Simulation summary

NaCl-type GaN / DFT-LDA (remark: doubtful: it includes the strain energy of another functional's geometry) / energy relative to wurtzite: 451.4 meV per atom